First-principles data

Sc2Mn4Ni3C3 (C2/c); DFT (r2SCAN); states at the Fermi level: 0.45 per eV per atom